When the reaction [C5H7O2]* + MoO2Cl2 → Cl* + [C5H7O2]MoO2Cl at a full inhibitor layer of acetylacetone (enol) (bound by Hacac + NH2* → C5H7O2* + NH3; 3.4 per nm²), less one molecule per cell, on amorphous Si3N4 with 4.3×10¹⁴ cm⁻² NH2 and 4.3×10¹⁴ cm⁻² NH (A = 1.16 nm², P = 10 Pa) is calculated with transition-state theory on optB88-vdW//r2SCAN+rVV10 (remark: not checked against measurements; its edge-sharing tetrahedra may be unusually reactive; one patch of a glass that a learned potential made; the slab has a lower form; with estimated vibrations), the log10 of the forward rate constant from the adsorbed state (s⁻¹) at 400 °C is -6.5.
We ran r²SCAN on Cl interstitial in low-density amorphous InGaZnO4 (5.53 g/cm³) (at a site where it rests at charge -1 as a chloride ion, with Cl bonded to Zn at 2.32 Å, Fermi level at the conduction band minimum, against ½Cl2) (remark: a learned potential made the glass; not checked against measurements; one site in one model) and found that its defect formation energy E^f[X^q] for q = -1 is -1.23 eV.
We ran r²SCAN on a Ga atom (neighbours O at 1.89, 1.90 and 1.93 Å; nearest metal Ga at 2.88 Å; 1.68 Å from the defect) with the most spin in its sphere at an O vacancy (charge +1; the missing O was bonded to 2 Ga and 1 Zn; nearest metals Ga at 1.7 Å, Zn at 2.0 Å, Ga at 2.6 Å, Zn at 3.4 Å and Ga at 3.5 Å) in a-InGaZnO (In:Ga:Zn = 1:2:1) (remark: not checked against measurements; a learned potential made the glass; this method's Ga and In couplings were 30 to 70% too small in two measured radicals; the isotropic part lacks core polarization; this form is never the stable one in HSE06) and found that its isotropic hyperfine coupling a_iso of gallium-69 is 3369 MHz, its smallest-magnitude principal component of the ⁶⁹Ga HFC tensor is 3289 MHz, its intermediate-magnitude principal value of the ⁶⁹Ga hyperfine tensor is 3290 MHz and its largest-magnitude ⁶⁹Ga A-tensor principal component is 3530 MHz.
We ran GGA-PBEsol on ruthenium-site yttrium (YRu) in B2 ruthenium monoaluminide (Pm-3m) (remark: not checked against measurements) and found that its diagonal component of the isotropic elastic dipole tensor, P11 = P22 = P33 (positive for lattice expansion) is 18.7 eV.
We ran HSE06 on r2SCAN geometries on an O atom (bonded to 4 In; 3.85 Å from the defect) at an O vacancy holding one H (charge +1; as H on metal; the missing O was bonded to 3 In; nearest metals In at 2.3 Å, In at 2.7 Å, In at 2.8 Å, In at 2.8 Å and In at 3.6 Å) in amorphous In2O3 (remark: such values missed their lab check; a learned potential made the glass) and found that its ¹⁷O quadrupolar coupling constant C_Q is 1.74 MHz.
We ran LDA on r2SCAN+rVV10 geometries on a free-standing (111) slab of polar orthorhombic (Pca21) Hf0.5Zr0.5O2 with 2 cation layers (polar axis: c, ordering: alternate Hf and Zr planes, adsorbate loading per face: 4 H2O per 45 Å²) (remark: not checked against measurements; includes the effect of the field from its faces' net charge) and found that its surface excess energy per unit area relative to the parent crystal and gaseous H2O at 0 K, averaged over both sides is -0.679 J/m² and its E − E_ref (ref.: bulk monoclinic P21/c with isolated H2O at 0 K) is -437.6 meV per cation.
When Rh(C2H5)Cl2* + H* -> RhCl2* + C2H6* on Al/Rh-terminated RhAl (110) is calculated with optB88-vdW//rev-vdW-DF2 (remark: the same calculation in rev-vdW-DF2 missed its lab check), the activation energy relative to the separately adsorbed reactants is 0.83 eV.
We ran rev-vdW-DF2//r2SCAN+rVV10 on the reaction Si-H* + SiH3(NSi2H6) → Si-NSi2H6* + SiH4 on H/Si(100)-(2×1) at one H per dimer atom (1.18 nm² periodic slab model) (remark: not checked against measurements) and found that its final-state energy with products adsorbed, relative to reactants at infinite separation is -0.34 eV, its overall reaction energy, separated reactants to separated products is -0.18 eV and its desorption energy E_des of the gas-phase product is 0.15 eV.
When the reaction Ge2H6(g) → GeH3* + GeH3* (dissociative adsorption) at two neighbouring rebonded atoms at a step's foot (bare Ge and bare Ge) on Si(001)-(2×1):H surface with SB steps of the rebonded type, bare only at the reaction site (4.73 nm² simulation cell) is calculated with r2SCAN+rVV10, the newly formed Ge–Ge bond length in the product (shorter of two) is 2.42 Å and the length of the longer of the two new Ge–Ge bonds in the product is 2.43 Å.
When the product complex of the gas-phase reaction Hf(CH3CH(CH3)O)4 + SiH3OH → Hf(CH3CH(CH3)O)3(OSiH3) + CH3CH(CH3)OH (singlet; second reactant: a molecular model of a lone silanol, in its smallest model; surface modeled: silica) is calculated with ωB97X-D3(BJ), the Hf-O bond length (bond that breaks during the reaction) is 2.34 Å, the MBO of the Hf–O bond that breaks in the reaction is 0.33, the H-O bond length (bond that breaks during the reaction) is 2.20 Å, the MBO of the H–O bond that breaks in the reaction is 0.02, the Hf–O distance (bond formed in the reaction) is 2.03 Å and the Mayer bond index of the Hf-O bond that the reaction creates is 0.76.
We ran r2SCAN molecular dynamics on a recoiling O atom in MgO (Fm-3m) (bonded to 6 Mg, 184-atom cell at 0 K, kicked along [-0.73 -0.14 -1], 37° from pointing at a bonded neighbour, on a line that passes 0.6 Å from the O atom 2.9 Å ahead) (remark: this method missed its lab check in oxides; from the kinematics of one head-on collision with a free atom) and found that its lowest Xe ion impact energy that can deliver the threshold recoil for any residual damage is 67.1 eV and its knock-on threshold Eth (incident electron energy, any stable defect) is 163 keV.
When the CNH adsorbate on (021)-oriented C49 TiSi2 terminated by its Si plane (lattice constants a < c < b) is calculated with RPBE//rev-vdW-DF2 (remark: the same calculation in rev-vdW-DF2 missed its lab check), the reaction energy to form it from the gases CH4, NH3 and H2 is 2.49 eV.
When aluminum-site rhodium (RhAl) in alpha-aluminum(III) oxide (net magnetization 2 μB (q = -2), 1 μB (q = -3)) is calculated with HSE (remark: one charge is never the lowest (negative U); one vibration describes it poorly; from an extrapolated curve; such barriers missed their lab check, and real ones can be far lower), the activation barrier for capture of an electron at charge -2, Marcus model is 0.55 eV.
We ran PBE0-D3(BJ)//ωB97X-D3(BJ) on the RhI3⁻ + I dissociation channel of electron attachment to an isolated RhI4 molecule (remark: not checked against measurements; a ground state's spin is unsure) and found that its thermochemical onset at 0 K is -2.27 eV.
We ran rev-vdW-DF2 on tmm adsorbed on Si-terminated tetragonal WSi2(112) (tmm: trimethylenemethane) (remark: this method missed its lab check) and found that its formation energy relative to CH4(g) and H2(g) is 2.61 eV.
We ran RPBE on r2SCAN+rVV10 geometries on one ruthenium atom on a free-standing, defect-free hexagonal BN monolayer (remark: not checked against measurements; the top is a crossing of two electronic states) and found that its cross-layer diffusion barrier starting at the landing site is 4.82 eV.